First-principles data

Compound; Method; Remark; Energy of substitutional Ga relative to the lowest-energy Ga configuration there [eV]; Relative energy of the substitutional Ga–vacancy pair on Ru sites, referenced to the most stable Ga state there [eV]
Ga diffusion in bulk hcp Ru; RPBE; the same calculation in r2SCAN missed its lab check; 0.00; 2.34